{"formula": "HfO2", "sg": "Pca21", "case": "Si on Hf's site next to Ta on Hf's site", "xc": "PBE0", "remark": "some electrons of Si_Hf–Ta_Hf(-7) may be the host's own; Si_Hf–Ta_Hf(-7) may not be converged; some electrons of Ta_Hf(-5) may be the host's own; Ta_Hf(-5) may not be converged", "pair binding energy ((Si_Hf-Ta_Hf)^7- formed from Si_Hf^2- + Ta_Hf^5-, positive = bound) [eV]": -0.82}